Ba2PuTiO6 in Fm-3m by DFT-r2SCAN => CBM effective mass 32.00 mₑ
Tb2HfS5 in Pnma by DFT-r2SCAN => CBM effective mass 0.69 mₑ
ordered Cs<sub>0.5</sub>Rb<sub>1.5</sub>KAs in P3m1 by r2SCAN+rVV10 => CBM effective mass 0.18 mₑ
Bi<sub>6</sub>MnSe<sub>10</sub> in R-3m by r2SCAN+rVV10 => CBM effective mass 0.22 mₑ
Ba2P2O7 in Pnma by DFT-r2SCAN => CBM effective mass 0.58 mₑ
C<sub>2</sub>H<sub>5</sub>ClN<sub>4</sub> in P2<sub>1</sub>/c by r2SCAN+rVV10 => CBM effective mass 8.50 mₑ
CaGe<sub>2</sub>O<sub>7</sub>U in C2 by r2SCAN+U => CBM effective mass 14.00 mₑ
Li<sub>2</sub>Mn<sub>5</sub>O<sub>10</sub> in P-1 by r2SCAN+U => CBM effective mass 3.30 mₑ
Cs<sub>2</sub>Te<sub>3</sub>Ti in Cmcm by r2SCAN+rVV10 => CBM effective mass 0.78 mₑ
FeLaO<sub>6</sub>RuSr in Pc by r2SCAN+U => CBM effective mass 4.30 mₑ
Gd<sub>2</sub>O<sub>7</sub>W<sub>2</sub> in I4<sub>1</sub>/a by r2SCAN+U => CBM effective mass 1.70 mₑ
LaO<sub>3</sub>Sc in I4/mcm by DFT-r2SCAN => CBM effective mass 0.84 mₑ